Calculated properties

1. Ba3YSn2O9 [P-3m1]: r²SCAN minimum tin–oxygen bond distance d$_{min}$ 2.03 Å, minimum yttrium–oxygen bond distance d$_{min}$ 2.21 Å, minimum barium–oxygen bond distance d$_{min}$ 2.96 Å
2. orthorhombic Th$_3$MoN$_6$ [#36]: r²SCAN minimum molybdenum–nitrogen bond distance d$_{min}$ 1.85 Å, minimum thorium–nitrogen bond distance d$_{min}$ 2.30 Å
3. triclinic TlGaCl$_5$ [#2]: r2SCAN+rVV10 minimum gallium–chlorine bond distance d$_{min}$ 2.15 Å, minimum thallium–chlorine bond distance d$_{min}$ 2.35 Å
4. hexagonal La$_3$CrIn$_3$Ge$_2$ [#189]: r²SCAN minimum chromium–indium bond distance d$_{min}$ 2.92 Å, minimum indium–germanium bond distance d$_{min}$ 2.94 Å, minimum lanthanum–chromium bond distance d$_{min}$ 3.11 Å